First-principles data

Task: estimate the TM result for tetragonal Nb2Ti3 in I4/mmm.
Answer: calculated band gap 0.00 eV

Q: What does SG4 give for a tetragonal ZnLiFrPo2(100) slab in I-4m2 (thickness t = 9.1 Å)?
A: The electron affinity is 3.15 eV.